We ran DFT-r2SCAN on a Zn atom (bonded to 3 O; to 4 O without the defect; 2.60 Å from the defect) at an O vacancy (charge 0; the missing O was bonded to 1 In, 1 Ga and 1 Zn; nearest metals In at 1.4 Å, Ga at 1.4 Å, Zn at 2.6 Å, Zn at 3.4 Å and Zn at 3.5 Å) in underdense amorphous InGaZnO4 of density 5.24 g/cm³ (remark: such values missed their lab check; a learned potential made the glass) and found that its nuclear quadrupole coupling constant C_Q of ⁶⁷Zn is 54.5 MHz and its EFG tensor asymmetry is 0.13.
When GeCl4 adsorbed on hydroxylated m-HfO2(-111), 2.3 terminal + 2.3 bridging OH nm⁻² (coverage 0.76 per nm², reacted: split into GeCl3 (on Hf and O) and Cl (on Hf), 1 Ge-Cl bond opened) is calculated with r²SCAN+rVV10 (remark: not checked against measurements; other products may be lower), the reactive chemisorption energy, gas-phase reference (negative = exothermic) is -2.00 eV.
We ran RPBE on one adsorbed Co atom on an Ti(0001) substrate (remark: the same calculation in r2SCAN+rVV10 missed its lab check on metal adatoms; functionals disagree on its spin) and found that its adatom adsorption energy, E_ads = E(slab+atom) − E(slab) − E(atom) is -4.324 eV.
When an O atom (neighbours Ga at 1.79 Å (which has 4 O), In at 2.15 Å (6 O), In at 2.16 Å (6 O); 3.67 Å from the defect) at an O vacancy (charge 0; the missing O was bonded to 1 In and 2 Zn; nearest metals In at 1.2 Å, Zn at 2.3 Å, Zn at 2.4 Å, In at 3.0 Å and Zn at 3.1 Å) in amorphous multicomponent oxide with In, Ga and Zn cations in a mole ratio of 2:1:3 is calculated with LAK ΔSCF on r²SCAN geometries (remark: not checked against measurements; a learned potential made the glass; includes a lasting rearrangement of the glass), the O 1s BE shift vs. mean O BE of the defect-free film is 0.05 eV.
When the aqueous cleavage of the B-O bond of B(OH)2-OSi(OH)3 (a cluster model of borosilicate glass) by HF (3 further explicit waters, etchant at 1 mol/L, associative path) is calculated with ωB97M-V/SMD//B3LYP-D4 (remark: this method missed its lab check), the ΔG‡(25 °C, largest rise from reactants or any earlier minimum) is 50.6 kJ mol⁻¹, the log10 of the Eyring rate constant per bond (s⁻¹) at 25 °C and 1 M etchant is 3.9 and the common logarithm of the per-bond second-order rate constant k2 in L mol⁻¹ s⁻¹ (Eyring theory, 25 °C, infinite dilution) is 3.9.
We ran binary-encounter-Bethe (BEB) theory on Hartree-Fock orbitals with an ωB97M-V threshold on gaseous ZrCpBr3 (name: tribromo(cyclopentadienyl)zirconium) (remark: not checked against measurements; Hartree-Fock's electronic state may differ from DFT's) and found that its total electron-impact ionization cross section at the peak is 25.3 Å² and its electron energy at the ionization cross section maximum is 68 eV.
When a C-on-Te substitution in rhombohedral Sb2Te3 (R-3m) (on the 6c site with 3 Sb neighbours at a mean 3.00 Å, with the pure elements as reservoirs) is calculated with rev-vdW-DF2 with HSE06 band edges (remark: an unsure finite-size correction; not checked against measurements), the formation energy (EF = Eg/2) is 3.47 eV and the favored charge state for the Fermi level at the gap center is -2 e.
When the decomposition of surface-bound CH3N(CH2)NH2 to surface-bound CH2N(CH2)NH2 and hydrogen adatom on Cu(111) is calculated with rev-vdW-DF2 (remark: this method missed its lab check), the barrier height from the adsorbed reactant to the transition state is 0.99 eV.
When chd adsorbed on Rh(111) precovered with 1.9 acac per nm² (1.57 nm² cell, acac: acetylacetonate, chd: 1,3-cyclohexadiene) is calculated with r²SCAN+rVV10//rev-vdW-DF2 (remark: the same calculation in rev-vdW-DF2 missed its lab check on clean surfaces; the slab's lower magnetic state isn't used; the clean surface's cell may differ in width), the ΔΔE_ads vs. clean surface (positive = weaker binding) is 0.40 eV.
When an isolated 1.91 nm thick (110) slab of cubic IrAl (Pm-3m) (9 atomic layers) is calculated with PBEsol + non-self-consistent spin-orbit coupling on rescaled r²SCAN geometries, the N(EF) is 0.236 states/(eV atom).
We ran DFT-HSE06 on a Mo-on-Al substitution in monoclinic YAl3N4 (Cm) (an ordered alloy, on the 2a site with 4 N neighbours at a mean 1.95 Å) and found that its Mo–N nearest-neighbour bond length for charge +3 is 1.83 Å, its displacement of Mo from the lattice site in charge state +3 is 0.03 Å, its Mo–N nearest-neighbour bond length for charge +2 is 1.85 Å, its displacement of Mo from the lattice site in charge state +2 is 0.10 Å, its Mo–N nearest-neighbour bond length for charge +1 is 1.96 Å and its displacement of Mo from the lattice site in charge state +1 is 0.20 Å.
We ran harmonic transition-state theory on RPBE//rev-vdW-DF2 on the reaction CH2OH* → HCHO* + H* on N/Ti-terminated TiN(100) and found that its base-10 logarithm of the forward reaction rate constant in s⁻¹ at 200 °C is 5.8, its base-10 logarithm of the forward reaction rate constant in s⁻¹ at 300 °C is 7.0, its base-10 logarithm of the forward reaction rate constant in s⁻¹ at 400 °C is 7.7 and its log10 of the reverse rate constant in s⁻¹ at 300 °C, per site at unit coverages is 6.3.
When SiMe3(OMe) adsorbed on β-Si3N4(0001) with 6.0 F and 6.0 NH per nm² (coverage 0.67 per nm², intact) is calculated with RPA@PBEsol//r²SCAN+rVV10 (remark: not checked against measurements), the E_ads (negative for stable adsorption) is -0.32 eV.
We ran ωB97X-D3(BJ) on the reactant complex of the gas-phase protolysis WH2Cp2 + CH3OH → WH(CH3O)Cp2 + H2 (singlet) and found that its r(W–H) of the scissile bond is 1.71 Å, its Mayer bond order for the tungsten–hydrogen bond that undergoes cleavage in the reaction is 0.88, its r(H–O) of the scissile bond is 0.98 Å, its Mayer bond order for the hydrogen–oxygen bond that undergoes cleavage in the reaction is 0.93, its W–O separation for the bond created by the reaction is 3.69 Å and its tungsten-oxygen bond order from Mayer analysis for the bond that the reaction forms is 0.00.
We ran B3LYP-D4/C-PCM with no outer waters on the [Fe(C6H5N3)(OH)(H2O)4]2+ cation in aqueous media (octahedral, sextet, ligand bound by 1 ring N, protonated at ring N; ligand, in any protonation state: benzotriazole) and found that its Fe–N(ring) bond length is 2.112 Å, its r(Fe-OH) is 1.825 Å, its d_min(Fe–OH2) is 2.099 Å and its greatest iron–oxygen bond length to an aqua ligand is 2.168 Å.
We ran DFT-r2SCAN on an O atom (neighbours Ga at 1.84 Å (which has 3 O), Ga at 1.84 Å (4 O), Zn at 1.98 Å (4 O); 2.98 Å from the defect) at an O vacancy (charge +1; the missing O was bonded to 1 Ga and 2 Zn; nearest metals Ga at 1.7 Å, Zn at 2.0 Å, Zn at 2.1 Å, Zn at 2.9 Å and Zn at 3.8 Å) in amorphous Ga-Zn oxide (Ga:Zn = 1:1) (remark: a learned potential made the glass; this form is never the stable one in HSE06) and found that its s contribution to the local spin moment in the PAW sphere is 0.006 electrons and its α minus β p-electron population in the atom's PAW sphere is 0.055 electrons.
We ran DFT-r2SCAN on mode I cleavage on (100) in cubic Al (Fm-3m) (cut between atomic planes 1.99 Å apart) and found that its cohesive stress at a rigid separation of 0.15 Å is 7.94 GPa, its cohesive stress at a rigid separation of 0.3 Å is 12.9 GPa, its cohesive stress at a rigid separation of 0.45 Å is 15.4 GPa, its cohesive stress at a rigid separation of 0.6 Å is 16.0 GPa, its cohesive stress at a rigid separation of 0.8 Å is 14.3 GPa and its cohesive stress at a rigid separation of 1.05 Å is 11.1 GPa.
When the reaction (CH3)3CN* → CH3C(CH3)N* + CH3* on Si-terminated hexagonal MoSi2(10-11) is calculated with optB88-vdW//rev-vdW-DF2 (remark: the same calculation in rev-vdW-DF2 missed its lab check), the barrier height from the adsorbed reactant to the transition state is 2.04 eV.
When interstitial Li in WO3 (P21/c) (with the pure elements as reservoirs) is calculated with r²SCAN with HSE06 band edges (remark: a lower state may be missing; not checked against measurements), the formation energy (EF = Eg/2) is -3.82 eV and the favored charge state for the Fermi level at the gap center is 1 e.
We ran PBE0-D3(BJ)//ωB97X-D3(BJ) on loss of neutral NSi2H6 on electron ionization of gas-phase Si(NSi2H6) to leave Si⁺ and 2 free electrons (remark: not checked against measurements) and found that its thermodynamic energy threshold E_thr at 0 K is 12.64 eV.
We ran HSE06+D3(BJ)//r²SCAN+rVV10 on a 2-atom gold cluster supported on monolayer HfS2 in the 1T phase (unreacted with the surface) (remark: the same calculation in r2SCAN+rVV10 missed its lab check) and found that its energy of the heaped or upright form less the flat-lying form is -0.16 eV.
When Fe_Ir at the (111) intrinsic stacking fault in cubic Ir (Fm-3m) is calculated with RPBE on r²SCAN geometries (remark: not checked against measurements), the ΔE_seg (site adjacent to the fault plane, nearest position, negative = segregation favored) is -0.234 eV.
We ran LAK on r²SCAN geometries on an O atom (neighbours In at 2.00 Å (which has 5 O), In at 2.04 Å (5 O), In at 2.09 Å (6 O); 2.96 Å from the defect) at an O vacancy (charge +1; the missing O was bonded to 3 In and 1 Zn; nearest metals Zn at 1.8 Å, In at 2.2 Å, In at 2.3 Å, In at 2.5 Å and In at 3.6 Å) in amorphous In-Ga-Zn oxide (In:Ga:Zn = 5:1:3) (remark: not checked against measurements; a learned potential made the glass; it may ionize in a larger cell; this form is never the stable one in HSE06) and found that its oxygen-17 isotropic hyperfine coupling (HFC) is -37.0 MHz, its principal ¹⁷O hyperfine coupling constant of smallest magnitude is -28.6 MHz, its ¹⁷O HFC tensor principal value of intermediate magnitude is -28.9 MHz and its oxygen-17 principal hyperfine parameter A of largest magnitude is -53.5 MHz.
We ran HSE06 ΔSCF on r²SCAN+rVV10 geometries on a C atom (in C6H17HfN2O; bonded to 3 H and N; one of 2 alike) of the adsorbed product of the step O-Hf(NEtMe)3* + H2O → O-Hf(NEtMe)2(OH)* + HNEtMe (earlier: Hf(NEtMe)4 binds at O-H and loses NEtMe as HNEtMe) on hydroxylated α-Al2O3(0001), with 15.3 bridging OH per nm² (coverage 0.73 per nm²) (remark: not checked against measurements; the product may have lower forms) and found that its C 1s binding energy shift vs. C bound to 3 H and N in gaseous TEMAH is -1.27 eV.
We ran r²SCAN on r²SCAN+rVV10 geometries on intact adsorbed thiophene on bare Mo(110) (coverage 0.89 per nm²) (remark: at best metastable, as a reacted form is lower) and found that its Φ (with adsorbate) is 4.01 eV.
We ran transition-state theory on r²SCAN+rVV10 (no better than guessing on published processes) on the initial uptake of bis(tert-butylimido)bis(dimethylamido)molybdenum after the inhibitor butanal (100 Pa; a layer with a one-molecule gap in each cell wherever it stays) on clean TiN(100) vs. a-SiO2 with 4.1 OH/nm² (precursor at 10 Pa) (remark: this method missed its lab check on sticking probabilities; first steps on ideal surfaces, not a film's selectivity; one patch of a glass that a learned potential made; the slab has a lower form; this approach missed its lab check on selectivity; uptake on SiO2 may be too high; uptake on TiN(100) is rough) and found that its log10 of the uptake rate on TiN(100) over that on SiO2 at 150 °C is -27.3.
We ran collision-limit rate theory on PBE0-D3(BJ)//ωB97X-D3(BJ) on the vapor-phase conversion of ZnCl2 and BH3 into ZnHCl and BH2Cl by exchange of ligands (remark: not checked against measurements; no saddle was found, and the real rate may be far lower) and found that its decadic logarithm of an upper limit on the reaction rate constant in cm³ per molecule per second at 100 °C in the high-pressure limit is -9.8, its decadic logarithm of an upper limit on the reaction rate constant in cm³ per molecule per second at 200 °C in the high-pressure limit is -9.5, its decadic logarithm of an upper limit on the reaction rate constant in cm³ per molecule per second at 300 °C in the high-pressure limit is -9.4 and its decadic logarithm of an upper limit on the reaction rate constant in cm³ per molecule per second at 400 °C in the high-pressure limit is -9.3.
We ran DFT-r2SCAN on hydrogen trapped by the aluminum vacancy in tetragonal TiAl3 (I4/mmm) (the lowest of the inequivalent Al sites, H next to 2 Ti and 2 Al) and found that its minimum H-Ti distance is 1.97 Å, its minimum H-Al distance is 2.03 Å and its off-center displacement of H from the vacancy at the nearest ideal Al site is 1.19 Å.
We ran HSE06 on r²SCAN geometries on an O atom (bonded to 3 In and 1 Zn; 2.63 Å from the defect) at an O vacancy holding two H (charge +2; as one H on metal and a hydroxyl; the missing O was bonded to 4 In; nearest metals In at 1.9 Å, In at 2.2 Å, In at 2.3 Å, In at 2.3 Å and Zn at 3.5 Å) in amorphous In-Zn oxide (In:Zn = 1:1) (remark: such values missed their lab check; a learned potential made the glass; the sign means little, as η is near 1) and found that its ¹⁷O C_Q is -1.37 MHz.
When gaseous HfI(NMe2) (name: (dimethylamido)iodohafnium) is calculated with B2GP-PLYP-D3(BJ)//ωB97X-D3(BJ) (remark: not checked against measurements; spin-contaminated; probably a little low, as the bonds to iodine come out too short), the vertical detachment energy of the anion is 0.94 eV.
We ran rev-vdW-DF2 on the band of the Si-Si stretch of SiH bonded to two Cl and Si (mixed with the motion of the slab's own bonds; symmetric Si-Cl stretch of Cl bonded to Si; one mode per cell) at the reacting site after the step SiH2Cl2(g) → SiHCl2* + H* (at the two atoms of one dimer (bare Si and bare Si)) on clean Si0.75Ge0.25(001)-2×1 (2.4 nm² cell) (remark: the product may have lower forms) and found that its average length of the bonds undergoing the stretching vibration is 2.329 Å.
We ran DFT-r2SCAN on oxygen interstitial defect in a-Ga-Zn-O, Ga/Zn = 5/1 (at a site where it rests at charge 0 as a peroxide ion, with O bonded to Ga at 2.06 Å, Ga at 2.07 Å, and O bonded to Ga at 1.93 Å, Ga at 2.06 Å) (remark: a learned potential made the glass; not checked against measurements, and a related check on crystals missed; a single hole may be bound too weakly; one site in one model) and found that its effective correlation energy U_eff is -0.71 eV.